Computed values

bare W(110), ordered monolayer of the carboxylic acid C12H25NO2 (R-COOH → RCOO* + ½ H2, R = 11-aminoundecyl), 4.04 molecules per nm², 2 per cell by rev-vdW-DF2 (remark: this kind of calculation missed its lab check; such tilts were far too large; a carboxylate has bent over, and binds through its carbon too) => mean tilt of the tails from the surface normal 42.5 degrees
hexagonal MoC (P-6m2), solute W atoms, rich limits set by the pure elements or spontaneous vacancies, ignoring other compounds by DFT (r2SCAN) (remark: not checked against measurements) => equilibrium activation energy of diffusion as an interstitial, from its most stable site (Mo-rich) 12.67 eV, equilibrium activation energy of diffusion as an interstitial, from its most stable site (C-rich) 13.09 eV